At the HSE level, SnSi2O6 (C2) (on the lattice of GeSi2O6) shows a calculated band gap E<sub>g</sub> of 5.21 eV.
Measurements on unstrained Sr2MgWO6 (I4/m) find an optical gap of 3.6 eV (onset of absorption, approximate). At the GLLB-SC level, cubic Sr<sub>2</sub>MgWO<sub>6</sub> (under biaxial strain of +3.6% in the (001) plane) shows a calculated band gap E<sub>g</sub> of 4.81 eV.